Calculated properties

Calculations on a surface F atom (bonded to Zn, and to Mo of the adsorbate; 0.1 Å below the adsorbate-free surface's top heavy atom) beside intact adsorbed MoO2Cl2 on fluorinated wurtzite ZnO(10-10), with 11.9 F per nm² (coverage 0.75 per nm²) with r²SCAN+rVV10 (remark: the surface is metastable, as it has a lower form; partly dissociated, with a bond stretched by over 18%; at best metastable, as a reacted form is lower; a bond of the surface opens) yield a bond length d(F-Zn) of 1.89 Å and a length of the F-Mo bond to the adsorbed species of 2.11 Å.